[WC+SOC] tantalum tungsten germanide Ta2WGe6 (C222), uniaxial [100] strain of -4.5%: D(E) averaged from about 0.2 eV below to about 0.2 eV above E_F = 0.328 states/eV per atom